DFT results

Crystal, Case, Method, Bond-breaking W···Cl distance [Å], Mayer bond order of the breaking W–Cl bond, Bond-breaking H···N distance [Å], Mayer bond order of the breaking H–N bond, Length of the developing tungsten–nitrogen bond [Å], Mayer bond order (MBO) of the W–N bond being formed
gas-phase TS for protolytic formation of W(NH2)2Cl3 from W(NH2)Cl4 and NH3 with release of HCl, doublet path, ωB97X-D3(BJ), 3.09, 0.24, 1.74, 0.11, 2.01, 0.98